{"compound": "Ca4Ti3O10 member of the Ruddlesden-Popper homologous series", "system": "stress-free P21/c structure, axes of the undistorted Ruddlesden-Popper cell, a ≤ b", "method": "PBEsol on r²SCAN+rVV10 geometries", "remark": "not checked against measurements; the Ruddlesden-Popper cell can't hold tilts that may lower it", "average a-axis dynamical effective charge of calcium [e]": 2.39, "⟨Z*bb⟩ of Ca [e]": 2.39, "average c-axis Born charge of calcium [e]": 2.59, "average a-axis dynamical effective charge of titanium [e]": 6.82, "⟨Z*bb⟩ of Ti [e]": 6.82, "average c-axis Born charge of titanium [e]": 6.09}
{"compound": "rutile TiO2 with 1 Ca for Ti and 2 Ta for Ti in 16 formula units", "system": "lowest arrangement found, stress-free, space group P1, the ideal rutile cell's axes a ≤ b", "method": "PBEsol on r²SCAN+rVV10 geometries", "remark": "not checked against measurements; the rutile cell can't hold a distortion that may lower it", "average a-axis dynamical effective charge of calcium [e]": 2.79, "⟨Z*bb⟩ of Ca [e]": 2.79, "average c-axis Born charge of calcium [e]": 2.93, "average a-axis dynamical effective charge of titanium [e]": 6.02, "⟨Z*bb⟩ of Ti [e]": 5.97, "average c-axis Born charge of titanium [e]": 7.30}
{"compound": "perovskite CaTiO3", "system": "(001) film at -2% biaxial strain, space group Pm, pseudocubic axes a ≤ b", "method": "PBEsol on r²SCAN+rVV10 geometries", "remark": "not checked against measurements", "average a-axis dynamical effective charge of calcium [e]": 2.43, "⟨Z*bb⟩ of Ca [e]": 2.40, "average c-axis Born charge of calcium [e]": 2.50, "average a-axis dynamical effective charge of titanium [e]": 6.93, "⟨Z*bb⟩ of Ti [e]": 6.96, "average c-axis Born charge of titanium [e]": 6.18}
{"compound": "perovskite CaTiO3:La,Al (6 La_Ca + 6 Al_Ti per 8 f.u.)", "system": "one quasi-random cell, stress-free, space group Amm2, pseudocubic axes a ≤ b ≤ c", "method": "PBEsol on r²SCAN+rVV10 geometries", "remark": "not checked against measurements", "average a-axis dynamical effective charge of calcium [e]": 2.53, "⟨Z*bb⟩ of Ca [e]": 2.84, "average c-axis Born charge of calcium [e]": 2.84, "average a-axis dynamical effective charge of lanthanum [e]": 4.29, "⟨Z*bb⟩ of La [e]": 4.33, "average c-axis Born charge of lanthanum [e]": 4.33}
{"compound": "(Al, Nb) co-doped CaTiO3 perovskite (1 Al and 1 Nb on Ti sites per 8 f.u.)", "system": "most favorable arrangement found, cell and ions relaxed, space group P-1, referred to pseudo-cubic axes a ≤ b ≤ c", "method": "PBEsol on r²SCAN+rVV10 geometries", "remark": "not checked against measurements", "average a-axis dynamical effective charge of calcium [e]": 2.46, "⟨Z*bb⟩ of Ca [e]": 2.48, "average c-axis Born charge of calcium [e]": 2.48, "average a-axis dynamical effective charge of titanium [e]": 6.72, "⟨Z*bb⟩ of Ti [e]": 6.73, "average c-axis Born charge of titanium [e]": 6.67}